First-principles data

ordered AlP<sub>0.8</sub>As<sub>0.2</sub> (space group #8), neutral P<sub>As</sub>, 50-atom cell, from the pure elements
functional: r2SCAN meta-GGA
formation energy: -0.25 eV

Mg<sub>2</sub>RuCoSb<sub>2</sub> (space group #15), neutral Mg<sub>Co</sub>, 24-atom cell, from the pure elements
functional: SOGGA
remark: doubtful: it includes the strain energy of another functional's geometry
formation energy: 0.55 eV

Hf<sub>2</sub>Zr<sub>2</sub>C<sub>3</sub> (space group #2), neutral Zr<sub>Hf</sub>, 28-atom cell, from the pure elements
functional: r2SCAN meta-GGA
formation energy: 0.09 eV

CeNiB<sub>4</sub> (space group #139), neutral V<sub>Ce</sub> (21-fold site), 24-atom cell, from the pure elements
functional: SevenNet-0 (machine-learned potential)
formation energy: 4.36 eV